## pair of neutral Ne and Fe atoms in vacuum, lowest potential curve found, separated-atom asymptote set to zero
scalar-relativistic MP2 results
remark: not checked against measurements
pair potential V(r) at r = 1 Å: 44.06 eV
pair potential V(r) at r = 1.1 Å: 27.95 eV
pair potential V(r) at r = 1.2 Å: 17.92 eV
pair potential V(r) at r = 1.3 Å: 11.53 eV
pair potential V(r) at r = 1.4 Å: 7.370 eV
pair potential V(r) at r = 1.5 Å: 4.841 eV

## an isolated pair of neutral He and Cl atoms, lowest electronic state found, relative to the separate atoms
scalar-relativistic Hartree-Fock results
remark: not checked against measurements
pair potential V(r) at r = 2 Å: 0.482 eV
pair potential V(r) at r = 2.2 Å: 0.234 eV
pair potential V(r) at r = 2.4 Å: 0.111 eV
pair potential V(r) at r = 2.6 Å: 0.052 eV

## pair of neutral H and Na atoms in vacuum, lowest potential curve found, separated-atom asymptote set to zero
scalar-relativistic ωB97M-V results
remark: not checked against measurements
pair potential V(r) at r = 0.25 Å: 181.8 eV
pair potential V(r) at r = 0.3 Å: 119.9 eV
pair potential V(r) at r = 0.35 Å: 82.22 eV
pair potential V(r) at r = 0.4 Å: 58.51 eV
pair potential V(r) at r = 0.45 Å: 43.12 eV
pair potential V(r) at r = 0.5 Å: 32.84 eV

## an isolated pair of neutral Y and Tc atoms, lowest electronic state found, relative to the separate atoms
scalar-relativistic PBE0 results
remark: not checked against measurements
pair potential V(r) at r = 1.3 Å: 39.39 eV
pair potential V(r) at r = 1.4 Å: 22.27 eV
pair potential V(r) at r = 1.5 Å: 11.64 eV
pair potential V(r) at r = 1.6 Å: 5.235 eV
pair potential V(r) at r = 1.8 Å: -0.590 eV
pair potential V(r) at r = 2 Å: -2.306 eV

## pair of neutral Li and V atoms in vacuum, lowest potential curve found, separated-atom asymptote set to zero
scalar-relativistic ωB97M-V results
remark: not checked against measurements
pair potential V(r) at r = 0.07 Å: 8782.7 eV
pair potential V(r) at r = 0.1 Å: 5199.3 eV
pair potential V(r) at r = 0.125 Å: 3667.2 eV
pair potential V(r) at r = 0.15 Å: 2722.2 eV
pair potential V(r) at r = 0.2 Å: 1639.3 eV
pair potential V(r) at r = 0.25 Å: 1047.8 eV

## Zr–Zr pair (neutral atoms, isolated), lowest potential curve found, separated-atom asymptote set to zero
scalar-relativistic Hartree-Fock results
remark: not checked against measurements
pair potential V(r) at r = 1.4 Å: 35.20 eV
pair potential V(r) at r = 1.5 Å: 22.47 eV
pair potential V(r) at r = 1.6 Å: 14.20 eV
pair potential V(r) at r = 1.8 Å: 5.518 eV
pair potential V(r) at r = 2 Å: 2.193 eV
pair potential V(r) at r = 2.2 Å: 1.193 eV

## pair of neutral Zn and Nb atoms in vacuum, lowest potential curve found, separated-atom asymptote set to zero
scalar-relativistic r²SCAN results
remark: not checked against measurements
pair potential V(r) at r = 2.2 Å: 0.218 eV
pair potential V(r) at r = 2.4 Å: -0.316 eV
pair potential V(r) at r = 2.6 Å: -0.547 eV

## pair of neutral H and Rb atoms in vacuum, lowest potential curve found, separated-atom asymptote set to zero
scalar-relativistic CCSD(T) results
remark: not checked against measurements
pair potential V(r) at r = 0.25 Å: 484.5 eV
pair potential V(r) at r = 0.3 Å: 328.7 eV
pair potential V(r) at r = 0.35 Å: 236.0 eV
pair potential V(r) at r = 0.4 Å: 175.9 eV
pair potential V(r) at r = 0.45 Å: 134.0 eV
pair potential V(r) at r = 0.5 Å: 103.3 eV